Simulation summary

barium nickel sulfide (BaNi2S4) [P2_1/m]; r2SCAN+SOC (remark: The undoped crystal's own electrons and holes change the coefficient by 10 μV/K or more up to 10¹⁸ per cm³ at 600 K and up to 10²⁰ at 900 K, and the second set's often at heavier doping and lower temperature too. Those values, of which some even have their sign reversed, hang on the gap, and on giving electrons and holes the same relaxation time. r2SCAN usually makes a gap too narrow. HSE06 gives these bands a gap of 1.95 eV); intrinsic Seebeck coefficient at 600 K with DOS scattering -555 μV K⁻¹; intrinsic Seebeck coefficient at 900 K with DOS scattering -425 μV K⁻¹